rock-salt YN (Fm-3m), Ir substituting for Y, 1 in 16; r²SCAN; a 4.851 Å; mean dopant–neighbour distance over the 6 closest atoms 2.388 Å; lattice volume change on a per-atom basis -2.752 %
CdCu2S3SeSn (Cm), neutral S-on-Se antisite defect (S_{Se}), relative to the pure elements, supercell of 32 atoms; SevenNet-l3i5 (machine-learned potential); defect formation enthalpy ΔHf -0.07 eV
As2In3Sb (P-3m1), neutral Cu interstitial defect (Cu_{i}), periodic cell with 24 atoms; mBEEF; density of states within about 0.4 eV of the Fermi energy 0.425 states/eV per atom
FeN6Ti5 (C2/m), neutral N vacancy defect (Vac_{N}) (site 2 of 2), relative to the pure elements, supercell of 36 atoms; r²SCAN+rVV10 (remark: not the ground state); defect formation enthalpy ΔHf 2.84 eV
CdGaSbSe (R3m); vdW-DF3-opt2 (remark: doubtful: it includes the strain energy of another functional's geometry); ΔHf -0.33 eV/atom
(100)-oriented Ba3LaO4 surface (I4/mmm), slab thickness = 13.4 Å; r²SCAN; surface formation energy 0.38 J/m²
Br2C4Cs2N4NiPd (I4/mmm); r²SCAN; ρ_calc 3.654 g/cm³; mean nearest-neighbour (NN) spacing 1.849 Å; a 7.299 Å; c lattice constant 11.85 Å; mean separation ⟨d⟩ between nickel and its 4 closest neighbors 2.017 Å; mean separation ⟨d⟩ between palladium and its 4 closest neighbors 1.980 Å
(100)-oriented Ga2HfZr2 surface (P4/mbm), slab thickness = 10.8 Å; GGA-PBEsol; density of states within about 0.2 eV of the Fermi energy 1.219 states/eV per atom
VCu2 (P6/mmm), (11-20) surface, 8.3 Å film; r²SCAN; workfunction 5.02 eV
ordered Ga0.75Al0.25As0.5Sb0.5 (Pm), Pb substitutional on Ga (Pb_{Ga}) (site 3 of 3), site fraction 1/12; r²SCAN (remark: doubtful); substitution energy E_sub 1.63 eV
Rh3W (P6_3/mmc); r²SCAN+SOC (remark: doubtful: it includes the strain energy of another functional's geometry); ΔHf -0.27 eV/atom
cubic BaMoO3, Se substitutional on Mo (Se_{Mo}), 12.5% Se-doped; GGA-PBEsol; density of states within about 0.4 eV of the Fermi energy 0.349 states/eV per atom